crystal  case  method  B-Cl distance at the transition state (a bond that the reaction forms) [Å]  H-Si distance at the transition state (a bond that the reaction forms) [Å]  Cl-Si distance at the transition state (a bond that the reaction breaks) [Å]  B-H distance at the transition state (a bond that the reaction breaks) [Å]  lower bound on the transition state's imaginary frequency [cm-1]  zero-point correction to the transition-state energy (relative to the separated reactants) [eV]
dimerized Si(100)-(2×1) surface saturated with one Cl atom per dimer atom  reaction Cl* + B2H6 → H* + B2H5Cl, 1.18 nm² cell  r²SCAN+rVV10  2.08  1.65  2.44  1.37  311  -0.03